Q: What does r2SCAN give for K3Ba6BiSb2O3 in C2/m?
A: The average electron effective mass is 0.17 m0.